First-principles data

HfGeTe$_3$ (space group Pnma, #62), temperature: 300, doping: 20 / scattering in proportion to the density of states in r2SCAN with spin-orbit coupling / thermoelectric power for 10²⁰ electrons/cm³ at 300 K assuming a relaxation time inversely proportional to the density of states -111 μV/K / thermopower at p = 10²⁰ cm⁻³ and T = 300 K with a scattering rate proportional to the density of states 67 μV/K
CsYHgTe$_3$ (space group Cmcm, #63), temperature: 300, doping: 20 / scattering in proportion to the density of states in r2SCAN with spin-orbit coupling / thermoelectric power for 10²⁰ electrons/cm³ at 300 K assuming a relaxation time inversely proportional to the density of states -24 μV/K / thermopower at p = 10²⁰ cm⁻³ and T = 300 K with a scattering rate proportional to the density of states 34 μV/K